Computed values

We ran mBEEF on orthorhombic SnNi₂As (001) in Pmmn (6.5 Å film) (remark: doubtful) and found that its D(E) averaged from about 0.2 eV below to about 0.2 eV above EF is 0.604 states/eV per atom. We ran PBEsol on zinc at the palladium position (Zn_Pd) in orthorhombic Pd₂Pt₅Y in Pbam (1 in 8) and found that its substitution energy is -0.72 eV. When calcium at the lanthanum position (Ca_La) in rhombohedral TaLaBa₂O₆ in R-3 (1 in 4) is calculated with r²SCAN, the lattice parameter a is 6.113 Å, the cell parameter along the c axis is 14.80 Å, the doped-site bond distance d_avg, averaged over the 6 nearest neighbours is 2.324 Å and the relative variation of the volume per atom is -1.415 %. When monoclinic CuAl (010) in P2₁/m (8.0 Å film) is calculated with HSE06, the D(E) averaged from about 0.2 eV below to about 0.2 eV above EF is 0.264 states/eV per atom. When a neutral B interstitial in ScPtGa in P-6m2 (36-atom cell, from the pure elements) is calculated with PET-OMAD-S (machine-learned potential), the defect formation energy is 0.60 eV. We ran r²SCAN on indium at the gold position (In_Au) in monoclinic AuNbZr₆ in C2/m (1 in 4) (remark: doubtful) and found that its substitution energy is 0.06 eV. We ran AM05 on trigonal RuNb₂ (10-10) in P-3m1 (3.9 Å film) (remark: doubtful: it includes the strain energy of another functional's geometry) and found that its surface formation energy is 2.95 J/m^2. When tetragonal InPdTiZr (110) in P4mm (12.8 Å film) is calculated with r²SCAN+SOC, the surface formation energy is 1.42 J/m^2. We ran r²SCAN+SOC on tetragonal Pd₄P (001) in I4₁/a (11.1 Å film) (remark: doubtful: it includes the strain energy of another functional's geometry) and found that its surface formation energy is 1.56 J/m^2. We ran PET-OMat-S (machine-learned potential) on Cr12FeRu2 in I4/m and found that its K0 is 217 GPa. When tetragonal Pu₂SeS in P4/mmm is calculated with PBEsol+SOC, the total magnetic moment per atom is 2.49 Bohr magnetons per atom. We ran r²SCAN on a neutral francium self-interstitial (Frᵢ) in cubic InScFr₂Cl₆ in Fm-3m (30-atom cell) and found that its maximum host-atom displacement is 0.969 Å. When triclinic Al₁₂GeP₇As₂Sb₂ in P1 (far pair) is calculated with SevenNet-0 (machine-learned potential), the pair binding energy (negative = bound) is -0.074 eV. When P substituting for Si (site 2 of 13) in GeSi13 in R3m (7.69% P) is calculated with LAK, the calculated occupied-unoccupied gap is 0.000 eV. We ran HSE06 on D019 InNi₃ (remark: doubtful: the average over energy may be far from the value at the Fermi level itself, and can even change the other way) and found that its spin polarization near the Fermi level is -36.58 %. We ran HISS on orthorhombic TaLa₂N₃O (100) in Immm (4.0 Å film) and found that its calculated bandgap energy is 2.59 eV. When monoclinic Pt₂VMoSe₈ in P2 is calculated with r²SCAN+rVV10 (remark: doubtful), the average distance between Pt and its 6 nearest neighbours is 2.522 Å. We ran LDA on CaMg5Ga2 in C2/m and found that its D(E) averaged from about 0.4 eV below to about 0.4 eV above EF is 0.359 states/eV per atom. When a neutral cadmium vacancy defect (Vac_Cd) (next to 2 Se and 2 Te) in orthorhombic Cd₃PbSe₃Te in Pmm2 (32-atom cell, from the pure elements) is calculated with PET-OMat-S (machine-learned potential), the defect formation energy is 2.27 eV. When tin at the indium position (Sn_In) in tetragonal Bi₂AlIn in I-42d (1 in 8) is calculated with MS2 (remark: doubtful: it includes the strain energy of another functional's geometry), the substitution energy is 0.40 eV. When silicon at the tin position (Si_Sn) (site 1 of 2) in tetragonal Sn₆Ru₄Y in I-42m (1 in 18) is calculated with MACE-MPA-0 (machine-learned potential), the substitution energy is -0.09 eV. We ran PBEsol+DMFT on Sc substituting for Pd (site 3 of 3) in vysotskite (PdS) in P42/m (1 in 16) and found that its largest long-lived d-shell local moment in the paramagnetic state is 0.053 μ_B and its instantaneous d-shell moment (maximum over sites) is 0.890 μ_B. When neutral antisite indium on the nickel sublattice (In_Ni) (site 1 of 2) in hexagonal SnInNi₆ in P-6m2 (24-atom cell, from the pure elements) is calculated with PBEsol, the defect formation energy is 0.90 eV. We ran SevenNet-l3i5 (machine-learned potential) on hexagonal Ni₂BaSi in P6₃/mmc and found that its lowest zone-center optical phonon frequency (negative if imaginary) is 38.49 cm⁻¹. We ran PBEsol on the (100) surface of Ti2Nb5Mo in I4/mmm (6.8 Å film) and found that its surface formation energy is 2.25 J/m^2. We ran LDA on tetragonal Ag₂MgGeO₄ (100) in I-4 (5.0 Å film) and found that its calculated lowest direct bandgap is 0.990 eV. When gallium at the gold position (Ga_Au) in rhombohedral Au₂Sr₃ in R-3 (1 in 12) is calculated with PBEsol, the D(E) averaged from about 0.4 eV below to about 0.4 eV above EF is 0.726 states/eV per atom. We ran HSE06 on hexagonal Mn₃Hf₂Ge (10-10) in P6₃/mmc (12.8 Å film) and found that its total magnetic moment per atom is 1.42 Bohr magnetons per atom. When trigonal SrCsSbBr₆ in P312 is calculated with RS-DDH, the calculated widest band gap in the vicinity of the Fermi level is 5.122 eV and the calculated occupied-unoccupied gap is 5.122 eV. We ran PBEsol on tetragonal Al₄Ag₂Ni in I4mm and found that its lowest zone-center optical phonon frequency (negative if imaginary) is 22.91 cm⁻¹. We ran r²SCAN+rVV10 on a neutral aluminum vacancy defect (Vac_Al) (site 1 of 3) in tetragonal Al₅PtCo₄ in P4/mmm (40-atom cell, from the pure elements) and found that its defect formation energy is 3.83 eV. We ran PBEsol on rhombohedral W₄Ti₃ (0001) in R-3m (12.7 Å film) and found that its D(E) averaged from about 0.2 eV below to about 0.2 eV above EF is 0.964 states/eV per atom.